DFT results

VAu [P4/nmm, No. 129], at 4 GPa by r²SCAN+SOC → near-Fermi-level density of states (DOS, window half-width ≈ 0.2 eV) 0.599 states/eV per atom, largest on-site spin moment 0.792 μ_B, magnitude of the largest atomic orbital magnetic moment 0.004 μ_B
NbRuRhGa [F-43m, No. 216] by HSE → near-Fermi-level density of states (DOS, window half-width ≈ 0.2 eV) 0.829 states/eV per atom, mean Fermi speed 2.826 10⁵ m/s, elastic stiffness coefficient c11 87.38 GPa, elastic stiffness coefficient c12 319.8 GPa, elastic stiffness coefficient c44 96.62 GPa